DFT results

Ge10 Rh4 Y5 (P4/mbm, no. 127) by DFT (r2SCAN) → rigidity modulus 56.1 GPa, Young's modulus (Y) 145 GPa, Poisson's ratio ν 0.29, crystal density 7.26 g/cm³, K 116 GPa, elastic anisotropy index Aᵁ 0.17
O7 P2 V2 (C2/m, no. 12) by r2SCAN+U → rigidity modulus 67.4 GPa, Young's modulus (Y) 173 GPa, Poisson's ratio ν 0.29, crystal density 3.71 g/cm³, K 133 GPa, elastic anisotropy index Aᵁ 1.5
Ba1 La1 Zn4 (P6/mmm, no. 191) by DFT (r2SCAN) → rigidity modulus 8.5 GPa, Young's modulus (Y) 23.8 GPa, Poisson's ratio ν 0.40, crystal density 5.86 g/cm³, K 38.8 GPa, elastic anisotropy index Aᵁ 3.0
Ba2 Ca1 F6 (Immm, no. 71) by DFT (r2SCAN) → rigidity modulus 24.9 GPa, Young's modulus (Y) 66.6 GPa, Poisson's ratio ν 0.34, crystal density 4.51 g/cm³, K 67.4 GPa, elastic anisotropy index Aᵁ 0.41
TlNbOBr4 (C2) by r2SCAN+rVV10 → rigidity modulus 14.4 GPa, Young's modulus (Y) 35.2 GPa, Poisson's ratio ν 0.23, crystal density 5.55 g/cm³, K 19.3 GPa, elastic anisotropy index Aᵁ 0.76
Ag1 Bi1 O1 S1 (P4/nmm, no. 129) by DFT (r2SCAN) → rigidity modulus 32.9 GPa, Young's modulus (Y) 87.7 GPa, Poisson's ratio ν 0.33, crystal density 8.48 g/cm³, K 84.4 GPa, elastic anisotropy index Aᵁ 0.76
Ba3 Cu2 Er2 O10 Pt1 (C2/m, no. 12) by DFT (r2SCAN) → rigidity modulus 57.6 GPa, Young's modulus (Y) 149 GPa, Poisson's ratio ν 0.29, crystal density 7.99 g/cm³, K 118 GPa, elastic anisotropy index Aᵁ 0.38
Au3 In1 Mg2 Y3 (Amm2, no. 38) by DFT (r2SCAN) → rigidity modulus 31.4 GPa, Young's modulus (Y) 83.6 GPa, Poisson's ratio ν 0.33, crystal density 8.31 g/cm³, K 82.0 GPa, elastic anisotropy index Aᵁ 1.0
Ga1 Ge2 Mg6 (Immm, no. 71) by DFT (r2SCAN) → rigidity modulus 39.2 GPa, Young's modulus (Y) 94.0 GPa, Poisson's ratio ν 0.20, crystal density 3.05 g/cm³, K 51.9 GPa, elastic anisotropy index Aᵁ 0.01
Hf2 In1 Pd2 Sb1 (I-42d, no. 122) by DFT (r2SCAN) → rigidity modulus 60.1 GPa, Young's modulus (Y) 157 GPa, Poisson's ratio ν 0.30, crystal density 10.6 g/cm³, K 131 GPa, elastic anisotropy index Aᵁ 0.16
Sb1 Sc1 Sr1 (I4/mmm, no. 139) by r2SCAN+rVV10 → rigidity modulus 30.4 GPa, Young's modulus (Y) 75.4 GPa, Poisson's ratio ν 0.24, crystal density 4.69 g/cm³, K 48.4 GPa, elastic anisotropy index Aᵁ 0.28
Pd2 Si2 Tb1 (I4/mmm, no. 139) by DFT (r2SCAN) → rigidity modulus 60.1 GPa, Young's modulus (Y) 158 GPa, Poisson's ratio ν 0.32, crystal density 8.37 g/cm³, K 141 GPa, elastic anisotropy index Aᵁ 0.29